Crystal	Space group	System	Functional	Absolute Seebeck coefficient S(T = 600 K) at doping level N = 1e+18 cm⁻³ [μV K⁻¹]	Absolute Seebeck coefficient S(T = 600 K) at doping level N = 1e+19 cm⁻³ [μV K⁻¹]	Absolute Seebeck coefficient S(T = 600 K) at doping level N = 1e+20 cm⁻³ [μV K⁻¹]	Absolute Seebeck coefficient S(T = 600 K) at doping level N = 1e+21 cm⁻³ [μV K⁻¹]
LaSi3N5	No. 19	electron carriers	r²SCAN+SOC	-760	-562	-364	-170